First-principles data

TaNbMo2 (P4/mmm), (110) surface, 6.8 Å film by GGA-PBEsol → work function φ 4.69 eV
Zr<sub>2</sub>Pd<sub>3</sub>Te<sub>10</sub> (P-1) by r2SCAN+D3(BJ) (remark: doubtful: the average over energy may be far from the value at the Fermi level itself, and can even change the other way) → average DOS within approximately ±0.4 eV of the Fermi level 0.450 states/eV per atom
(11-20) Ba<sub>2</sub>MgSn<sub>6</sub> surface (P-3m1), 10.4 Å thin film by vdW-DF → work function φ 3.65 eV
Pt<sub>2</sub>PdCu<sub>3</sub> (P4/mmm) by r²SCAN → average DOS within approximately ±0.4 eV of the Fermi level 0.957 states/eV per atom
Zn<sub>3</sub>Ta<sub>2</sub>O<sub>8</sub> (C2/c), Bi incorporated on the Zn sublattice (site 1 of 2), 1/6 substitution by r²SCAN → substitutional energy 3.51 eV
antifluorite Mg<sub>2</sub>C by GGA-PBEsol → conduction-band effective mass 0.26 m₀
MgLaPd4In2 (R-3m), (11-20) surface, 11.3 Å film by HSEsol → work function φ 3.97 eV
FrTl2Cl3 (I4/mmm), neutral Fr vacancy, 30-atom cell, from the pure elements by LDA (remark: doubtful: it includes the strain energy of another functional's geometry) → formation energy 4.76 eV
L21 VCo<sub>2</sub>Ga by GGA-PBEsol → average DOS within approximately ±0.2 eV of the Fermi level 0.495 states/eV per atom, avg. Fermi velocity v<sub>F</sub> 2.362 10⁵ m/s, spin polarization around the Fermi energy 82.06 %, maximum spin magnetic moment on a single atom 0.913 μ_B
Gd<sub>3</sub>SbO<sub>3</sub> (C2/m), Ba incorporated on the Gd sublattice (site 2 of 3), 8.33% Ba doping by r²SCAN (remark: not the ground state) → average DOS within approximately ±0.4 eV of the Fermi level 0.066 states/eV per atom, spin polarization around the Fermi energy -4.85 %, maximum spin magnetic moment on a single atom 6.925 μ_B
TiNbMo<sub>14</sub> (Cmmm), neutral Mo vacancy (site 6 of 6), relative to the pure elements, supercell of 32 atoms by GGA-PBEsol → formation energy 3.37 eV
NpAsS (P4/nmm), (100) surface, 3.8 Å film by SOGGA → average DOS within approximately ±0.2 eV of the Fermi level 2.565 states/eV per atom, spin polarization around the Fermi energy 96.53 %, maximum spin magnetic moment on a single atom 3.707 μ_B
K<sub>2</sub>Ir<sub>2</sub>Te<sub>3</sub>Se (Cm) by MACE-MPA-0 (machine-learned potential) → G<sub>H</sub> 23.39 GPa, Young's modulus (Voigt–Reuss–Hill average) 60.23 GPa, maximum phonon frequency at Γ (simulation cell) 179.5 1/cm, KIrTe<sub>2</sub>–KIrSe<sub>2</sub> mixing energy (R-3m endmembers as reference) 13.06 meV per atom, ν<sub>H</sub> 0.288, aggregate compressional wave velocity V<sub>P</sub> 3.337 km s⁻¹
palmierite-type Ba<sub>3</sub>P<sub>2</sub>O<sub>8</sub>, Sc incorporated on the Ba sublattice (6-fold site), 16.7% Sc doping by r2SCAN+D3(BJ)-ATM → net spin magnetisation per cell 1 μ_B
(11-20) NiAg<sub>2</sub>Al<sub>5</sub> surface (R3m), 7.1 Å thin film by GGA-PBEsol (remark: doubtful: the cells may differ in a second way, such as a distortion that only some of them made, so their differences needn't come from the stated change) → average nearest-neighbour interatomic distance 2.616 Å
Ca<sub>9</sub>Ag<sub>18</sub>Cd<sub>2</sub>Ga<sub>16</sub> (C2/m), two solute atoms far from each other by r²SCAN → minimum distance between the two cadmium atoms 5.130 Å
(110) ordered RuGe<sub>0.2</sub>Si<sub>0.8</sub> surface (P4/mmm), 8.3 Å thin film by HSE → work function φ 4.87 eV
RbPt<sub>2</sub>Se<sub>2</sub>S (C2/m) by r²SCAN → enthalpy of formation -0.78 eV per atom
AuSnBi (R3) by HSE (remark: doubtful: it includes the strain energy of another functional's geometry) → enthalpy of formation 0.04 eV per atom
(110) MoRh surface (P4/mmm), 7.7 Å thin film by MS0 → calculated band-gap energy 0.00 eV; vs experiment: bulk MoRh (phase not stated): band gap 0 eV (a metal, no gap)
CaCu<sub>12</sub> (C2/m), neutral Cu vacancy (site 3 of 3), supercell size: 26 atoms by SOGGA → average DOS within approximately ±0.4 eV of the Fermi level 0.327 states/eV per atom
Y6P5As (C2/m), (010) surface, 17.9 Å film by HSE → calculated band-gap energy 0.00 eV
Ga4Al2PAs5 (P1), neutral As-on-Al antisite (site 1 of 2), 24-atom cell, from the pure elements by LDA (remark: doubtful: it includes the strain energy of another functional's geometry) → formation energy 2.38 eV
coesite (SiO<sub>2</sub>) (C2/c), Be incorporated on the Si sublattice (site 2 of 2), 1/8 substitution by r²SCAN → net spin magnetisation per cell 2 μ_B, maximum spin magnetic moment on a single atom 0.421 μ_B
Ti4Ru8Sn3Ge (Pm-3m) by r²SCAN → TiRu<sub>2</sub>Ge–TiRu<sub>2</sub>Sn mixing energy (Fm-3m endmembers as reference) 10.54 meV per atom
La3InSn3 (P-1), neutral In vacancy, 28-atom cell, from the pure elements by LDA (remark: doubtful: it includes the strain energy of another functional's geometry) → formation energy 1.39 eV
LaIrCu (C2/m), neutral H in an interstitial position, supercell size: 36 atoms by GGA-PBEsol → average DOS within approximately ±0.4 eV of the Fermi level 0.522 states/eV per atom
(11-20) Mo<sub>2</sub>C surface (R-3m), 10.4 Å thin film by HSE → calculated band-gap energy 0.00 eV; vs experiment: bulk MoC0.5 (alloy, β, hexagonal, P63/mmc): band gap 0 eV (a metal, no gap)
K₃MnH₅ (I4/mcm, #140), neutral K vacancy (10-fold site), 36-atom cell by r²SCAN (remark: not the ground state) → net spin magnetisation per cell 19 μ_B, maximum spin magnetic moment on a single atom 3.646 μ_B
AlHfNbO<sub>6</sub> (P4<sub>2</sub>nm) by HSE → unit-cell parameter a 4.657 Å, c 9.113 Å, crystallographic density D<sub>x</sub> 6.628 g/cm³, average nearest-neighbour interatomic distance 1.941 Å, shortest interatomic distance d<sub>min</sub> 1.905 Å
LaCr<sub>4</sub>Se<sub>8</sub> (R-3m), neutral H in an interstitial position, supercell size: 26 atoms by GGA-PBEsol → average DOS within approximately ±0.4 eV of the Fermi level 0.317 states/eV per atom, spin polarization around the Fermi energy 85.34 %, net spin magnetisation per cell 23.01 μ_B, maximum spin magnetic moment on a single atom 2.829 μ_B
Ba2MgMoO6 (Fm-3m), Cl substituting for O, 1 in 24 by LDA (remark: doubtful) → net spin magnetisation per cell 0.287 μ_B, maximum spin magnetic moment on a single atom 0.070 μ_B